First-principles data

orthorhombic CdSn3Te4 in Cmmm | PET-OMAD-S (machine-learned potential) | G_Hill: 19.48 GPa | isotropic Young's modulus in the Voigt–Reuss–Hill (VRH) scheme: 50.84 GPa | Poisson's ratio (Voigt–Reuss–Hill average): 0.305 | polycrystalline longitudinal sound velocity: 3.191 km/s | transverse wave speed cT in a polycrystalline solid: 1.691 km/s | θD from the mean sound velocity: 181.5 K
monoclinic Zn4Cd2Mg6Te9S3 in Pm | r2SCAN meta-GGA | electron effective mass m*: 0.18 m_0
rhombohedral InCdPSe in R3m, (11-20) slab, 10.5 Å thin film | r2SCAN meta-GGA | E_vac − E_VBM: 5.69 eV
tetragonal CuSr2Ba2 in P4/mmm, neutral Ba-site vacancy (12-fold site), 30-atom simulation cell | HSE06 hybrid DFT | density of electronic states g(E) within roughly 0.4 eV on either side of the Fermi level: 0.895 states/eV per atom
tetragonal IrCo5Nb2 in I4/mmm | GGA-PBEsol | density of electronic states g(E) within roughly 0.4 eV on either side of the Fermi level: 0.984 states/eV per atom | maximum zone-centre vibrational frequency of the computational cell: 277.9 cm-1 | NbIr3–NbCo3 mixing energy (Pm-3m endmembers as reference): 15.54 meV per atom
rhombohedral MoLi2NaF6 in R-3 | r2SCAN meta-GGA | maximum spin magnetic moment on a single atom: 1.992 μB
monoclinic Al2Ag2SSe3 in C2 | GGA-PBEsol | volume per atom: 23.1 Å^3/atom
InGa4As5 in I-4m2, (100) surface, 4.1 Å film | r2SCAN meta-GGA | electron affinity χ: 3.70 eV
cubic Al4ScLa3O12 in Im-3m | MACE-MPA-0 (machine-learned potential) | volume per atom: 10.7 Å^3/atom
hexagonal InNb4B2P in P-6m2 | PET-OMAD-S (machine-learned potential) | frequency of the lowest Γ-point optical mode (negative values denote imaginary frequencies): 76.34 cm-1
tetragonal BiMnO4 in I41/amd, (110) slab, 10.2 Å thin film | GGA-PBEsol | magnetic moment per atom: 0.33 μB/atom
tetragonal Zn4Ca5Sr in P4/mmm | BEEF-vdW (remark: doubtful: it includes the strain energy of another functional's geometry) | E_form: -0.20 eV per atom